| crystal | symmetry | case | functional | remark | result |
|---|---|---|---|---|---|
| NiSi2 | Fm-3m | - | DFT-PBEsol | not checked against measurements | combined area of the spin-up and spin-down Fermi surfaces 23.7 Å⁻²; Fermi velocity averaged over the Fermi surface 8.04 ×10⁵ m/s; g(E<sub>F</sub>), electronic density of states per atom at the Fermi level 0.289 states/(eV atom) |
| interstitial H at the (103)[010] symmetric tilt grain boundary in C11b WSi<sub>2</sub> | - | 1 solute atom per 1.00 nm² | RPBE | not checked against measurements | Rice-Wang strengthening energy per solute atom (positive = strengthening, negative = embrittling), solute in its most stable site on either fracture surface -1.54 eV |
| Si3Ge (P-4m2) with Bi on 2.08% of the Si sites (7.5×10²⁰ cm⁻³) | - | ordered alloy, periodic array of neutral dopants, site beside 2 Si and 2 Ge, at the undoped r2SCAN lattice, site symmetry mm2, no spin-orbit coupling | DFT-r2SCAN | the same calculation in HSE06 missed its lab check; another form is close in energy, and other methods may prefer it | optical effective mass for E ∥ c (pure host, rigid bands, equal electron count) 0.426 mₑ; free-carrier optical mass for light polarized perpendicular to c (rigid-band host, equal electron concentration) 0.453 mₑ |
| dissociation of adsorbed AlH<sub>2</sub> into AlH* and H* on Al-terminated Al<sub>3</sub>Ti(110) | - | - | r2SCAN+rVV10//rev-vdW-DF2 | the same calculation in rev-vdW-DF2 missed its lab check | reaction barrier measured from the adsorbed reactant 0.34 eV |
| molybdenum (110) surface with an ordered (2×1) oxygen adlayer in three-fold hollows at half-monolayer coverage | - | reaction Ru(dmbd)(CO)3 → Ru(dmbd)(CO)2* + CO* (Ru(dmbd)(CO)3 = tricarbonyl(2,3-dimethylbutadiene)ruthenium), 1.12 nm² of surface per supercell | rev-vdW-DF2//r2SCAN+rVV10 | not checked against measurements; the product is barely a minimum | adsorbed-product state energy with respect to the isolated reactants -1.77 eV |
| hydroxylated monoclinic HfO2(-111), with 2.3 terminal OH, 2.3 bridging OH and 2.3 H2O per nm² | - | reaction O-H* + SiMe3(NMe2) → O-SiMe3* + HNMe2 (first ligand exchange), 1.31 nm² cell | r2SCAN+rVV10 | not checked against measurements; includes a rearrangement after desorption; the by-product is still bonded | E<sub>des</sub> of the gas-phase product -0.24 eV |
| clean Ru(0001) | - | reaction Hf(NMe2)4 → C8H23HfN4* + H* (by C-H scission; Hf(NMe2)4 = tetrakis(dimethylamido)hafnium) at a full inhibitor layer of trimethylamine (bound by NMe3 → C3H8N* + ½ H2; 3.2 per nm²), less one molecule per cell,, 1.57 nm² of surface per supercell | rev-vdW-DF2//r2SCAN+rVV10 | not checked against measurements | energy of the transition state with respect to the separated reactants -0.08 eV; barrier height measured from the adsorbed state 0.79 eV; shift of the transition-state energy by the inhibitor, inhibited less uninhibited surface, each at its best site 2.76 eV; adsorbed-product state energy with respect to the isolated reactants -0.73 eV |
| clean GaN(10-10) | - | band of the bend of NH bonded to three Ga (2 modes per cell) at the reacting site after the step H2O(g) → OH* + H* (at two bonded surface atoms (bare Ga and bare N)), 1.3 nm² cell | r2SCAN+rVV10 | the product may have lower forms | lower end of the band's harmonic frequency range 934 cm⁻¹; ν̃_harm of the band's highest-wavenumber component 948 cm⁻¹; harmonic IR band position for out-of-plane polarization 948 cm⁻¹; harmonic wavenumber for an electric field parallel to the surface 940 cm⁻¹ |
| a-InGaZnO (In:Ga:Zn = 1:3:2) | - | O atom (bonded to 1 In, 2 Ga and 1 Zn; 3.31 Å from the defect) at an O vacancy holding one H (charge -1; as H on metal; the missing O was bonded to 2 Ga and 1 Zn; nearest metals Zn at 1.2 Å, Ga at 1.8 Å, Ga at 2.2 Å, Zn at 3.1 Å and Zn at 3.6 Å) | DFT-r2SCAN | not checked against measurements; a learned potential made the glass; metals trap two of the electrons, and in HSE06 such forms are almost never as stable as charge +1; includes a lasting rearrangement of the glass; without the cell's charged background, about 0.2 eV higher per unit of positive charge; with the core hole its sign may differ | initial-state contribution to the O 1s binding energy shift from the average over O atoms in the defect-free film 0.01 eV; change in the atom's initial-state O 1s binding energy on introducing the defect -0.13 eV |
| isolated neutral Br–Cs diatomic system | - | lowest electronic state found, head-on collision, vs. center-of-mass energy | scalar-relativistic Hartree-Fock | not checked against measurements | distance of closest approach at 1 eV 2.284 Å; distance of closest approach at 3 eV 2.169 Å; distance of closest approach at 10 eV 1.929 Å; distance of closest approach at 30 eV 1.613 Å; distance of closest approach at 100 eV 1.257 Å; distance of closest approach at 300 eV 0.955 Å |
| zinc-blende AlAs | - | H interstitial defect (H<sub>i</sub>), defect charge -1, concentration 1e20 cm⁻³, carrier-phonon scattering not included | r2SCAN + T-matrix and Boltzmann transport | this method missed its lab check on dopants that give free carriers; the defect's scattering is probably a little low | phonon thermal conductivity at 300 K with mean free paths limited to 20 nm by boundary scattering 7.09 W/(m·K); phonon thermal conductivity at 300 K with mean free paths limited to 100 nm by boundary scattering 15.2 W/(m·K); phonon thermal conductivity at 300 K with mean free paths limited to 1000 nm by boundary scattering 29.1 W/(m·K) |
| Si4O5N2 on Si(001) | - | Si dangling bond (backed by three Si, a centre of the Pb family) with N in place of the Si near the interface, 0.9 Å into the Si from interface 1 | DFT-HSE06 | one site in one model | total spin moment in charge state 0 0.00 μB; shortest bond length of the N atom, to Si, charge state 0 1.835 Å; IAO partial charge on N (charge state 0) -0.98 e |
| GaMe3 adsorbed on amorphous InGaZnO4 with 6.9 OH per nm² | - | coverage 0.86 per nm², intact | HSE06-D3//r2SCAN+rVV10 | not checked against measurements; one small patch, and a learned potential made the glass; the surface is metastable, as it has a lower form; at best metastable, as a reacted form is lower in r2SCAN+rVV10 | E<sub>ad</sub> (negative values indicate attraction to the surface) -1.32 eV |
| NH<sub>2</sub>/NH-terminated amorphous Si<sub>3</sub>N<sub>4</sub> (4.3 NH<sub>2</sub>/nm², 4.3 NH/nm²) | - | reaction [C4H10O3Si]H* + MoO2Cl2 → [C4H10O3Si]MoO2Cl* + HCl at a full inhibitor layer of butyltrihydroxysilane (bound by Si(nBu)(OH)3 + NH2* → SiC4H11O3* + NH3; 3.4 per nm²), 1.16 nm² of surface per supercell | r2SCAN+rVV10 | an unconfirmed saddle; one patch of a glass that a learned potential made; the slab has a lower form | Bader partial charge on the reacting O atom in the transition-state structure -1.40 e; Bader partial charge on the reacting H atom in the transition-state structure 0.48 e; Bader partial charge on the reacting Mo atom in the transition-state structure 2.55 e; Bader partial charge on the reacting Cl atom in the transition-state structure -0.51 e |
| elementary step acac* → CH<sub>3</sub>C(O)CHC(CH<sub>2</sub>)O* + H* on the (111) surface of rhodium | - | acac: acetylacetonate | RPBE//rev-vdW-DF2 | not checked against measurements | energy of reaction with all species adsorbed separately -0.26 eV |
| solution-phase reaction Si(OH)<sub>2</sub>(OSiH<sub>3</sub>)(CH<sub>2</sub>CH<sub>2</sub>CH<sub>3</sub>) + H<sub>2</sub>O → Si(OH)<sub>3</sub>(CH<sub>2</sub>CH<sub>2</sub>CH<sub>3</sub>) + SiH<sub>3</sub>(OH) (solvent: water) | - | solutes in molecular (undissociated) form, 1 M in pure water, implicit solvation only | DLPNO-CCSD(T)/CBS//B3LYP-D4 plus ωB97M-V/SMD solvation | checked against only a few measurements | reaction Gibbs energy Δ<sub>r</sub>G at 25 °C 8.6 kJ mol⁻¹ |
| gas-phase reaction Nb(OtBu)5 + H2O → Nb(OH)(OtBu)4 + tBuOH | - | - | transition-state theory on r2SCAN-D4//PBE0-D3(BJ) | not checked against measurements; the saddle lies below the separated products; the reactants first form a complex; the barrier from the reactants' complex may be much higher | log10 of the pseudo-first-order rate coefficient (s⁻¹) at 200 °C under 100 Pa of the co-reactant 4.0; log10 of the pseudo-first-order rate coefficient (s⁻¹) at 300 °C under 100 Pa of the co-reactant 3.6; log10 of the pseudo-first-order rate coefficient (s⁻¹) at 400 °C under 100 Pa of the co-reactant 3.3 |
| rhombohedral AlF<sub>3</sub> | - | Ru incorporated on the Al sublattice (RuAl) | DFT-HSE06 | - | distance between Ru and its nearest neighbor F in the +2 charge state 1.84 Å; ruthenium displacement from the lattice site in the +2 charge state 0.00 Å; distance between Ru and its nearest neighbor F in the +1 charge state 1.88 Å; ruthenium displacement from the lattice site in the +1 charge state 0.00 Å; distance between Ru and its nearest neighbor F in the 0 charge state 1.96 Å; ruthenium displacement from the lattice site in the 0 charge state 0.00 Å |
| Si2N2O | Cmc21 | vacancy of N, charge +1, atom: Si with 1 O at 1.61 Å and 2 N at 1.71 to 1.72 Å, 1.7 Å from the defect | DFT-r2SCAN | the vacancy's electrons may be shared out unevenly | ground-state Bader charge of Si 2.46 e; Si Bader charge variation ΔQ with respect to the perfect lattice -0.67 e |
| complexation reaction [Ru(OH)<sub>4</sub>(H<sub>2</sub>O)<sub>2</sub>] + HF ⇌ [RuF(OH)<sub>3</sub>(H<sub>2</sub>O)<sub>2</sub>] + H<sub>2</sub>O in aqueous medium | - | - | r2SCAN-D4/SMD//B3LYP-D4 with 12 explicit outer waters | not checked against measurements, and ωB97M-V/SMD's mean absolute error on binding constants is 1.8 log units | log K at 25 °C 0.7 |
| W(110) with one W atom 2.2 Å below the surface replaced by O | - | O shifts off the site during geometry optimization | rev-vdW-DF2 | this method missed its lab check on pure metals | substitution energy of O for W (O referenced to gas-phase H<sub>2</sub>O minus H<sub>2</sub>, W to solid W) 2.98 eV; E<sub>segr</sub> from a like site at 4.4 Å depth to this site (negative if exothermic) -0.09 eV |
| amorphous In-Ga-Zn oxide (In:Ga:Zn = 5:1:6) | - | O atom (neighbours In at 2.07 Å (which has 5 O), In at 2.16 Å (6 O), In at 2.20 Å (6 O)), defect-free, quenched sample 2 | LAK ΔSCF on r2SCAN geometries | not checked against measurements; a learned potential made the glass | O 1s binding energy relative to the average for oxygen in the defect-free film -0.32 eV |
| amorphous Al<sub>2</sub>O<sub>3</sub> with 7.2 OH/nm² | - | reaction [C2H5O]* + MoO2Cl2 → Cl* + [C2H5O]MoO2Cl at a full inhibitor layer of ethanol (bound by EtOH + OH* → C2H5O* + H2O; 5.4 per nm²), 1.11 nm² of surface per supercell | r2SCAN+rVV10 | not checked against measurements; an unconfirmed saddle; one patch of a glass that a learned potential made; the slab has a lower form | energy of the transition state with respect to the separated reactants -0.50 eV; barrier height measured from the adsorbed state 0.40 eV |
| beta-Ta2H | C222 | r2SCAN structure, axes a < b < c | DFT-PBEsol | - | ballistic-limit conductance per cross-sectional area, current crossing the (001) plane 0.768 ×10¹⁵ S/m²; ballistic-limit conductance per cross-sectional area, current crossing the (100) plane 0.951 ×10¹⁵ S/m²; ballistic-limit conductance per cross-sectional area, current crossing the (010) plane 0.793 ×10¹⁵ S/m²; ballistic-limit conductance per cross-sectional area, current crossing the (110) plane 0.877 ×10¹⁵ S/m²; ballistic-limit conductance per cross-sectional area, current crossing the (101) plane 0.884 ×10¹⁵ S/m²; ballistic-limit conductance per cross-sectional area, current crossing the (011) plane 0.834 ×10¹⁵ S/m² |